First-principles data

MgCuAuGa (F-43m); r2SCAN; volume-normalised absorption cross-section of a small spherical particle in water over 400–700 nm 10 μm²/μm³; volume-normalised absorption cross-section of a small spherical particle in water over 700–1350 nm 6.0 μm²/μm³
TaV₂WMo₅ (Cmc2₁, #36); r2SCAN; Ta-5d N(EF) per eV per Ta atom 0.36; V-3d N(EF) per eV per V atom 0.60; W-5d N(EF) per eV per W atom 0.29; Mo-4d N(EF) per eV per Mo atom 0.35
LuMn₆Ge₆ (P6/mmm, #191); r2SCAN; Drude plasma frequency 2.06 eV; square root of the mean-square Fermi velocity 3.26 ×10⁵ m/s; bulk resistivity × electron mean free path 39.4 ×10⁻¹⁶ Ω m²; minimum plasma energy ħω_p 1.26 eV; ωp,max 2.36 eV; ρλ product along the best axis 30.6 ×10⁻¹⁶ Ω m²
Ba₆AlSb₂ (P6̄2m, #189); r2SCAN+rVV10; compression modulus 22 GPa
Cs₂Be₂F₇ (C2/m, #12); r2SCAN; net magnetization 0.063 T; spin polarization P at the Fermi energy -100 %
Ba₂MnF₆ (I4/mmm, #139); r2SCAN+U; formation energy -3.8 eV/atom
La₂Tc₂O₉ (P1̄, #2); r2SCAN; maximum sphere-projected spin moment 0.65 μ_B
C₁₅H₁₂Cl₂N₂ (P1̄, #2); r2SCAN+rVV10 shifted to the HSE06 gap; n(589 nm) at 44° from the b axis 1.78; refractive index (589 nm, 4° from c) 1.84; n(589 nm) at 39° from the a axis 1.90
SrCa₆Zn₂ (C2/m, #12); r2SCAN; DOS at EF 0.92 per eV per atom
FeSe₂F₂ (Cmmm, #65); r2SCAN+rVV10; atomic volume 19 Å3/atom
Rb₃NpSb₂Te₆ (C2/m, #12); HSE06; theoretical band-gap energy 1.9 eV
YbMgGe (Pnma); r2SCAN; reflectance at 450 nm 54 %; reflectance at 550 nm 50 %; reflectance at 633 nm 50 %; reflectance at 650 nm 49 %